Simulation summary

We ran DFT (LDA) on orthorhombic Sn2Pb3Si3 (space group Amm2) ((001) plane strained biaxially by +1.5%) (remark: doubtful: the k-mesh, or the interpolation on it, may be too coarse) and found that its density of states within about 0.2 eV of the Fermi level is 0.151 states/eV per atom.

We ran OFR2 on cubic CuIr7 (space group Fm-3m) ((001) plane strained biaxially by -1%) and found that its density of states within about 0.2 eV of the Fermi level is 1.339 states/eV per atom.

We ran DFT (r2SCAN) on MoS2 (space group P42/mnm) and found that its density of states within about 0.2 eV of the Fermi level is 0.603 states/eV per atom.

When FeSi (space group Pm-3m) (+1% biaxial strain in the (111) plane) is calculated with DFT (LDA) (remark: doubtful: the k-mesh, or the interpolation on it, may be too coarse), the density of states within about 0.2 eV of the Fermi level is 0.345 states/eV per atom and the mean Fermi velocity is 1.678 10⁵ m/s.

We ran WC on Pd2AsTe (space group P-6m2) and found that its density of states within about 0.2 eV of the Fermi level is 0.532 states/eV per atom and its mean Fermi velocity is 5.841 10⁵ m/s.

We ran OFR2 on rhombohedral CoPt2Pd3 (space group R32) and found that its density of states within about 0.2 eV of the Fermi level is 1.305 states/eV per atom, its spin polarisation near the Fermi level is -47.39 % and its largest spin moment on one atom is 2.155 μB.

When monoclinic TiPtSe3Te (space group Cm) (at 1.5 GPa) is calculated with TM, the density of states within about 0.2 eV of the Fermi level is 0.230 states/eV per atom.

We ran DFT-PBEsol on tetragonal Ir5GaAl4 (space group P4/mmm) (lattice parameters set to Co5GaAl4 values) and found that its density of states within about 0.2 eV of the Fermi level is 0.208 states/eV per atom, its shear modulus (Hill average) is 205.4 GPa, its Young's modulus (Hill average) is 544.1 GPa, its elastic constant C11 is 722.3 GPa, its elastic constant C12 is 409.4 GPa and its elastic constant C13 is 410.8 GPa.

We ran HISS on Pd5Ag2Te (space group I4mm) (-2.4% uniaxial strain along [001]) and found that its density of states within about 0.2 eV of the Fermi level is 0.222 states/eV per atom, its energy relative to the unstrained cell is 2.914 meV/atom and its uniaxial stress, positive in tension is -2.468 GPa.

We ran AM05 on tetragonal BaSrMg2Si2 (space group P4mm) (under uniaxial strain of -3.6% in the [100] direction) and found that its density of states within about 0.2 eV of the Fermi level is 0.110 states/eV per atom.

We ran TPSS on rhombohedral SnPbAs2 (space group R3m) (shear strain of +3.6% between the [11-20] and [1-100] directions) and found that its density of states within about 0.2 eV of the Fermi level is 0.465 states/eV per atom and its mean Fermi velocity is 7.569 10⁵ m/s.

We ran hybrid DFT (HSE06) on tetragonal HfNi2Al5 (space group I4/mmm) ((001) plane strained biaxially by -3%) and found that its density of states within about 0.2 eV of the Fermi level is 0.199 states/eV per atom.